Calculations on a random solid solution of MgV0.75Al1.25O4 [I4_1/amd, no. 141] with r²SCAN+U yield a mean absolute spin magnetic moment within V atomic spheres of 1.51 μ_B.

Calculations on the (10-14) face of MgTiN2 [R-3m, no. 166] (outermost layer MgTiN2, subsurface MgTiN2, from the bulk band edges) with HSE06 yield an ionisation energy of 4.6 eV.